First-principles data

Mo7Ag in P4/mmm, neutral vacancy on the molybdenum sublattice (site 2 of 3), molybdenum-rich, 32 atoms/cell; r2SCAN meta-GGA; E_form: 3.04 eV
In3GaSe2S2 in P3m1; RS-DDH; calculated maximum gap around the Fermi energy: 1.492 eV; calculated ε(lowest unoccupied) − ε(highest occupied): 1.492 eV